Computed values

Within PBEsol on HSE06 geometries, Al on Hf's site next to Ta on Hf's site in monoclinic HfO2 (P21/c) (charge -1, spin 1/2, about C1 symmetry, nucleus: Hf with 7 O at 2.05 to 2.29 Å, 3.24 Å from the atom with the most spin) (remark: hardly checked against measurements for such a metal; the isotropic part lacks core polarization) is found to have an isotropic component of the ¹⁷⁷Hf hyperfine tensor of -7.03 MHz and a ¹⁷⁷Hf dipolar HFC A_dip (A∥ = A_iso + 2A_dip) of 1.59 MHz.